DFT results

* amorphous SiO2 surface carrying 4.1 × 10¹⁴ OH/cm², band of the antisymmetric Si-O stretch of O bonded to two Si (one mode per cell) at the reacting site after the step O-H* + Si2Cl6 → O-Si(SiCl3)Cl2* + HCl (SiCl3 = trichlorosilyl), 1.5 nm² cell: PBEsol (remark: one small patch, and a learned potential made the glass; the product may have lower forms) average interatomic distance in the bonds that stretch 1.625 angstrom
* cassiterite (SnO2), aluminum–fluorine defect pair (Al_Sn–F_O), charge 0: r2SCAN (remark: such values missed their lab check) ΔE_B(O 1s) relative to the perfect crystal (initial state, mean of 4 atoms 2.1 Å from the defect centre) -0.44 eV, O 1s initial-state CLS (binding-energy scale, perfect-crystal reference) of one atom at a distance of 3.0 Å from the defect centre -0.41 eV, ΔE_B(O 1s) relative to the perfect crystal (initial state, mean of 4 atoms 3.6 Å from the defect centre) 0.15 eV, O 1s initial-state CLS (binding-energy scale, perfect-crystal reference) of one atom at a distance of 3.7 Å from the defect centre 0.40 eV
* regular Hf-O bond near the interface of monoclinic HfO2(001) on amorphous SiO2, 0.3 Å into the monoclinic HfO2 from interface 1, total charge 0, reaction: Hf-O + NH3 → Hf-NH2 + H-O: RPBE (remark: one path at one site in one model; not checked against measurements) ΔE‡ (forward) 2.06 eV, reverse reaction barrier 0.71 eV, reaction energy 1.34 eV
* bare TiO2-terminated tetragonal SrTiO3(001), etch step *OH + *OH → *O + H2O(g) (H2O forming from OH and a neighbouring OH; once the site has reacted with 2 HBr), 1.21 nm² cell: rev-vdW-DF2//r2SCAN+rVV10 (remark: not checked against measurements; the initial surface may have a lower form) E_a 0.81 eV, reverse barrier from the adsorbed products 0.13 eV
* reaction star-C4* → CCC* + C* on Ni-terminated δ-Ni2Si(100) (axes b < a < c), star-C4: three bare carbon atoms around a fourth: harmonic transition-state theory on rev-vdW-DF2 (remark: this method missed its lab check on barriers; the surface itself rearranges) log10(k_f/s⁻¹) at 200 °C 4.8, log10(k_f/s⁻¹) at 300 °C 6.3, log10(k_f/s⁻¹) at 400 °C 7.4
* single Zr atom on freestanding 1H-TaS2 monolayer with an S divacancy formed by removing the top and bottom S atoms of one column, at the transition state for passing through: rev-vdW-DF2 distance from the sheet's mid-plane 0.43 angstrom, Bader charge of Zr 1.28 e, atomic moment of zirconium by Hirshfeld analysis 0.00 μB, M_tot 0 μB, nearest-neighbour Zr–S distance 2.59 angstrom, nearest-neighbour Zr–Ta distance 2.70 angstrom
* rutile-structured TiO2 with Al-for-Ti and F-for-O substitutions (1 and 1, respectively, per 8-f.u. supercell), lowest arrangement found, (001) film at +2% biaxial strain, space group Cm, the ideal rutile cell's axes a ≤ b: LDA (remark: the same calculation in PBEsol on the r2SCAN+rVV10 structure missed its lab check) clamped-ion permittivity ε_∞,a 6.16, high-frequency dielectric constant along b 6.16, clamped-ion dielectric constant in the c direction 7.40
* aqueous [WO(HO2)(O2)2(H2O)]⁻, pentagonal bipyramidal, singlet, ligand bound by 5 O, protonated at O; ligand, in any protonation state: peroxide: ωB97M-V/SMD//B3LYP-D4 with 12 explicit outer waters net IAO charge on the outer-sphere waters -0.14 e